First-principles data

Calculations on c-ZnS:Cl (F-43m) with Cl_S on 6.25% of S sites, 1.6×10²¹ cm⁻³ (periodically doped with neutral impurities, r2SCAN cell parameters from before doping, excluding SOC) with TASK on r2SCAN geometries (remark: not checked against measurements) yield an rms electron–defect scattering matrix element of the dopant multiplied by supercell volume Ω, for q = 1.17 Å⁻¹ at 1.21 eV from the conduction band edge of 34 eV Å³.
With DFT-r2SCAN, we obtain for AlSb (F-43m) with O replacing 3.12% of the Sb atoms (5.4×10²⁰ cm⁻³) (dopants neutral and periodically arranged, cell fixed at undoped r2SCAN+rVV10, Wyckoff site symmetry 3m, no SOC) (remark: not checked against measurements) an rms electron–defect scattering matrix element of the dopant multiplied by supercell volume Ω, for q = 1.02 Å⁻¹ at 0.02 eV from the conduction band edge of 89 eV Å³.